Computed values

| Compound | Space group | Method | Result | measured |
|---|---|---|---|---|
| R8 Ge | R-3 | DFT (r2SCAN) | mass per unit volume 5.78 g cm⁻³; ΔE vs. competing phases 177 meV atom⁻¹; crystal binding energy relative to isolated atoms 3.70 eV per atom; density of states at the Fermi level 0.07 per eV per atom | Ge (Fd-3m): cohesive energy 372 kJ/mol (0 K); Ge (α, Fd-3m): density 5.32 g/cm³ |
| YPt₂Si₂ | I4/mmm | DFT (r2SCAN) | E_f -1.1 eV per atom | - |